DFT results

When the Ni-Zn-Ga compound Ni3Zn2Ga (P4/mmm) is calculated with PBEsol, the density of states within about 0.2 eV of the Fermi level is 0.490 states/eV per atom.
We ran MACE-MPA-0 (machine-learned potential) on InGaAlSb3 (indium gallium aluminum antimonide) (P3m1) (+2.4% uniaxial strain along [11-20]) and found that its lowest optical phonon at the zone centre (negative if imaginary) is 38.13 cm⁻¹.